First-principles data

compound; symmetry; functional; result
ZnAgAmP2; #156; r²SCAN; mean imaginary dielectric constant ε₂ due to interband transitions at wavelengths of 800 to 2500 nm 7.2
Sn4GaBa2; #11; r²SCAN; "Ba 5p PDOS per atom integrated over occupied states 6.0; occupied Ba 5p band centre relative to EF -14.08 eV; Ga 4s PDOS per atom integrated over occupied states 1.2; occupied Ga 4s band centre relative to EF -6.62 eV; Ga 4p PDOS per atom integrated over occupied states 2.3; occupied Ga 4p band centre relative to EF -3.45 eV"
PtCa2P; #38; r²SCAN; "avg. Bader charge (Ca) 1.38 e; avg. Bader charge (Pt) -1.55 e; avg. Bader charge (P) -1.21 e"
Li4Pa3ZrSe8; R-3m; r²SCAN; largest spin magnetic moment in an atom-centered sphere 1.29 Bohr magnetons